| formula | system | method | remark | result |
|---|---|---|---|---|
| amorphous In-Ga-Zn oxide (In:Ga:Zn = 4:1:1) | Ga atom (bonded to 5 O at 1.86 to 2.20 Å), defect-free, quenched sample 1 | HSE06 on r2SCAN geometries | such values missed their lab check; a learned potential made the glass | ⁷¹Ga quadrupolar coupling constant C_Q 23.7 MHz |
| amorphous In-Ga-Zn-O (In:Ga:Zn = 1:3:2) | Ga atom (bonded to 4 O at 1.84 to 1.94 Å), defect-free quenched configuration #1 | r²SCAN | such values missed their lab check; a learned potential made the glass | ⁷¹Ga quadrupolar coupling constant C_Q 16.5 MHz; quadrupolar asymmetry 0.27 |
| InGaZnO4 (amorphous, low density, 5.53 g/cm³) | Ga atom (bonded to 4 O at 1.82 to 1.89 Å), defect-free quenched configuration #7 | r²SCAN | such values missed their lab check; a learned potential made the glass | ⁷¹Ga quadrupolar coupling constant C_Q 14.0 MHz; quadrupolar asymmetry 0.61 |
| indium gallium oxide (amorphous, 1 In per 2 Ga) | Ga atom (bonded to 4 O; 3.28 Å from the defect) at interstitial H (charge -1; as a hydroxyl; nearest metals Ga at 2.3 Å, Ga at 2.6 Å, Ga at 2.7 Å, In at 2.8 Å and Ga at 3.1 Å) | HSE06 on r2SCAN geometries | such values missed their lab check; a learned potential made the glass; metals trap two of the electrons, and in HSE06 such forms are almost never as stable as charge +1; includes a lasting rearrangement of the glass | ⁷¹Ga quadrupolar coupling constant C_Q 19.3 MHz |
| gallium zinc oxide (amorphous, 1 Ga per 1 Zn) | Ga atom (bonded to 4 O at 1.79 to 1.92 Å), defect-free quenched configuration #1 | r2SCAN with semicore states | such values missed their lab check; a learned potential made the glass | ⁷¹Ga quadrupolar coupling constant C_Q 24.8 MHz |
| amorphous In-Ga-Zn-O (In:Ga:Zn = 3:1:2) | Ga atom (bonded to 4 O; 2.34 Å from the defect) at interstitial H (charge -1; as H on metal; nearest metals Zn at 1.8 Å, In at 1.8 Å, Ga at 2.3 Å, Zn at 2.6 Å and In at 3.5 Å) | LAK on r2SCAN geometries | such values missed their lab check; a learned potential made the glass; usually not the lowest form at this charge | ⁷¹Ga quadrupolar coupling constant C_Q 19.7 MHz |
| indium gallium oxide (amorphous, 1 In per 5 Ga) | Ga atom (bonded to 4 O at 1.79 to 1.89 Å), defect-free quenched configuration #2 | r²SCAN | such values missed their lab check; a learned potential made the glass | ⁷¹Ga quadrupolar coupling constant C_Q -21.5 MHz; quadrupolar asymmetry 0.78 |
| Ga2O3 (amorphous) | Ga atom (bonded to 4 O; 3.27 Å from the defect) at interstitial H (charge -1; as a hydroxyl; nearest metals Ga at 2.2 Å, Ga at 2.7 Å, Ga at 3.0 Å, Ga at 3.2 Å and Ga at 3.3 Å) | HSE06 on r2SCAN geometries | such values missed their lab check; a learned potential made the glass; metals trap two of the electrons, and in HSE06 such forms are almost never as stable as charge +1; includes a lasting rearrangement of the glass | ⁷¹Ga quadrupolar coupling constant C_Q -17.3 MHz |
| amorphous Ga-Zn oxide (Ga:Zn = 2:1) | Ga atom (bonded to 4 O; 3.81 Å from the defect) at an O vacancy (charge 0; the missing O was bonded to 3 Ga; nearest metals Ga at 1.4 Å, Ga at 1.6 Å, Ga at 2.3 Å, Zn at 3.2 Å and Ga at 3.3 Å) | HSE06 on r2SCAN geometries | such values missed their lab check; a learned potential made the glass | ⁷¹Ga quadrupolar coupling constant C_Q -13.1 MHz |
| amorphous In-Ga-Zn oxide (In:Ga:Zn = 3:2:1) | Ga atom (bonded to 4 O; 2.81 Å from the defect) at an O vacancy holding one H (charge -1; as H on metal; the missing O was bonded to 2 In and 1 Zn; nearest metals In at 2.0 Å, Zn at 2.3 Å, In at 2.5 Å, Ga at 2.8 Å and Ga at 3.4 Å) | HSE06 on r2SCAN geometries | such values missed their lab check; a learned potential made the glass; it may ionize in a larger cell; metals trap two of the electrons, and in HSE06 such forms are almost never as stable as charge +1 | ⁷¹Ga quadrupolar coupling constant C_Q -18.1 MHz |
| amorphous In-Ga-Zn-O (In:Ga:Zn = 2:2:1) | Ga atom (bonded to 4 O; 2.27 Å from the defect) at interstitial H (charge +1; as a hydroxyl; nearest metals Ga at 2.3 Å, Ga at 2.3 Å, Zn at 2.4 Å, Zn at 2.5 Å and In at 2.6 Å) | LAK on r2SCAN geometries | such values missed their lab check; a learned potential made the glass; includes a lasting rearrangement of the glass | ⁷¹Ga quadrupolar coupling constant C_Q 17.5 MHz |
| amorphous In-Ga-Zn-O (In:Ga:Zn = 1:4:1) | Ga atom (bonded to 5 O; 2.42 Å from the defect) at interstitial H (charge +1; as a hydroxyl; nearest metals Ga at 2.4 Å, Ga at 2.6 Å, In at 2.6 Å, Ga at 2.8 Å and Ga at 2.9 Å) | HSE06 on r2SCAN geometries | such values missed their lab check; a learned potential made the glass; includes a lasting rearrangement of the glass | ⁷¹Ga quadrupolar coupling constant C_Q 16.6 MHz |
| amorphous In-Ga-Zn-O (In:Ga:Zn = 1:1:4) | Ga atom (with a share of the trapped electrons; neighbours O at 1.84, 1.92 and 1.95 Å; nearest metal Zn at 2.35 Å; 2.82 Å from the defect) at interstitial H (charge -1; as a hydroxyl; nearest metals Zn at 2.3 Å, In at 2.6 Å, Ga at 2.7 Å, In at 2.8 Å and Ga at 2.8 Å) | LAK on r2SCAN geometries | such values missed their lab check; a learned potential made the glass; it may ionize in a larger cell; metals trap two of the electrons, and in HSE06 such forms are almost never as stable as charge +1 | ⁷¹Ga quadrupolar coupling constant C_Q -25.3 MHz; quadrupolar asymmetry 0.38 |
| amorphous In-Ga-Zn oxide (In:Ga:Zn = 3:1:1) | Ga atom (bonded to 4 O; 3.23 Å from the defect) at interstitial H (charge -1; as H on metal; nearest metals In at 1.9 Å, In at 1.9 Å, Ga at 2.7 Å, Zn at 3.0 Å and Zn at 3.0 Å) | HSE06 on r2SCAN geometries | such values missed their lab check; a learned potential made the glass; usually not the lowest form at this charge; includes a lasting rearrangement of the glass | ⁷¹Ga quadrupolar coupling constant C_Q -20.3 MHz |
| amorphous In-Ga-Zn-O (In:Ga:Zn = 1:3:6) | Ga atom (bonded to 4 O; 3.03 Å from the defect) at an O vacancy (charge +2; the missing O was bonded to 2 Ga and 2 Zn; nearest metals Zn at 2.4 Å, Ga at 2.4 Å, Zn at 2.5 Å, Ga at 3.0 Å and Zn at 3.1 Å) | HSE06 on r2SCAN geometries | such values missed their lab check; a learned potential made the glass | ⁷¹Ga quadrupolar coupling constant C_Q 21.0 MHz |
| amorphous In-Ga-Zn-O (In:Ga:Zn = 2:1:1) | Ga atom (bonded to 5 O; 2.35 Å from the defect) at interstitial H (charge -1; as a hydroxyl; nearest metals Zn at 2.1 Å, Zn at 2.3 Å, Ga at 2.3 Å, In at 2.7 Å and In at 3.0 Å) | HSE06 on r2SCAN geometries | such values missed their lab check; a learned potential made the glass; it may ionize in a larger cell; metals trap two of the electrons, and in HSE06 such forms are almost never as stable as charge +1; the sign means little, as η is near 1 | ⁷¹Ga quadrupolar coupling constant C_Q -10.7 MHz |